crystal & system & theory & remark & result \\
\hline
Ru(CH2CHCCH2)(PhEt) adsorbed on Ru(10-15) & PhEt: ethylbenzene & RPBE//rev-vdW-DF2 & the same calculation in rev-vdW-DF2 missed its lab check; some starts fell apart, so it may be short-lived & formation energy (against Ru(s), CH4(g) and H2(g)) 12.37 eV \\
interstitial O in a-InGaZnO4 cooled at a rate of 270 K ps⁻¹ & at a site where it rests at charge 0 as a peroxide ion, with O bonded to Zn at 2.00 Å, In at 2.09 Å, and O bonded to In at 2.12 Å, Zn at 2.27 Å, Zn at 2.32 Å, Fermi level at the conduction band minimum, against ½O2 & HISS & a learned potential made the glass; not checked against measurements, and a related check on crystals missed; one site in one model; includes a lasting rearrangement of the glass & formation energy (charge -2) -2.18 eV \\